r2SCAN+rVV10 run on MgO(100) clean surface, reaction TiCl4 → TiCl3* + Cl* (dissociative adsorption), lateral cell area of 1.41 nm² (remark: this method missed its lab check on barriers; the saddle covers only part of the step) finished: activation barrier (from the adsorbed state) = 0.96 eV, transition-state energy (relative to the separated reactants) = -1.35 eV
HSE06 run on MgZn3Se4 in P-43m, Ir on Mg's site, an ordered alloy (remark: spin-orbit coupling matters here, and is left out; less sure for a partly filled d or f shell; a charge may not be stable; the host's gap may be too narrow) finished: transition level above valence band (+2/+1) = 0.29 eV, transition level below conduction band (+2/+1) = 2.35 eV
HSE06 run on monoclinic HfO2, Ti(Hf)-F(O) complex, charge -1, spin 1, on the O site with 3 Hf at a mean 2.08 Å, about C1 symmetry, nucleus: O with 2 Hf at 1.98 to 2.06 Å and 1 Ti at 2.13 Å, 2.13 Å from the atom with the most spin finished: isotropic ¹⁷O hyperfine coupling a = 1.69 MHz, axial ¹⁷O hyperfine coupling b (A∥ = a + 2b) = -0.56 MHz, net spin on the atom (in its Voronoi cell) = 0.021 electrons, net s spin on the atom (in its PAW sphere) = -0.001 electrons, net p spin on the atom (in its PAW sphere) = -0.004 electrons
rev-vdW-DF2 run on bare rutile GeO2(110), ordered monolayer of the sulfonic acid C12H26O3S (R-SO3H → RSO3* + H*, R = dodecyl, H* on a surface anion), 4.2 molecules per nm², 3 per cell (remark: this kind of calculation missed its lab check; sensitive to the slab's thickness; such tilts were far too large; not every molecule is bonded to the surface) finished: mean tilt of the tails from the surface normal = 39 degrees